Computed values

orthorhombic Ba3CrO6 [#36] / r²SCAN, of the electrons alone, at long wavelengths / birefringence 0.234 / refractive index 1.999
rhombohedral SbSiTe3 [#148] / r²SCAN with the gap of HSE06, with independent particles / film's extinction coefficient k at 365 nm 3.54 / film's refractive index n at 365 nm 2.78
hexagonal ScHf3 [#194] / linear response in r²SCAN / electron-phonon coupling λ 0.36
TiCrC2 [P63/mmc] / r2SCAN / density 5.65 g/cm³ / energy above competing phases 60 meV/atom / cohesive energy 6.27 eV/atom / states at Fermi level 0.08 per eV per atom
tetragonal Zn2AuBO4 [#121] / HSE06 / volume 10.6 Å³/atom
orthorhombic PbIn2S4 [#62] / Boltzmann equation in r²SCAN+rVV10 / share of the lattice thermal conductivity that is tunnelling between modes at 300 K by the Boltzmann equation in r2SCAN 37.88 % / ratio of the best direction's lattice thermal conductivity to the worst's at 300 K by the Boltzmann equation in r2SCAN 1.76 / lattice thermal conductivity in its worst direction at 300 K by the Boltzmann equation in r2SCAN 0.61 W/(m K) / mean width of the phonons, as a share of their frequency, at 300 K by the Boltzmann equation in r2SCAN 6.04 % / mean lattice thermal conductivity at 300 K by the Boltzmann equation in r2SCAN 0.76 W/(m K)
tetragonal Hf3Ir [#121] / a learned potential, harmonic, on a structure that the potential relaxed and DFT didn't / lowest optical phonon at Γ (negative if imaginary) by a learned potential 47 cm⁻¹ / highest phonon at Γ without the LO shift by a learned potential 153 cm⁻¹ / lowest phonon among the waves that double the cell (negative if imaginary) by a learned potential 12 cm⁻¹ / most imaginary phonon (negative, or 0 if there is none) by a learned potential 0 cm⁻¹ / top of the phonon spectrum by a learned potential 159 cm⁻¹ / mean phonon frequency by a learned potential 105 cm⁻¹
orthorhombic gallium(III) phosphate [#20] / B3LYP / static dielectric constant 4.4 [experimental value: GaPO4 (low-temperature form, point group 32, P3121): static permittivity = 6.1 (single crystal, along a, 298 K, unclamped, at 1 kHz)]